Calculated properties

Calculations on Si: the Si(001) surface with 2 As, 1 P and 1 H added, structure 6ce82b with PBEsol yield an energy change from the start of -3.36 eV.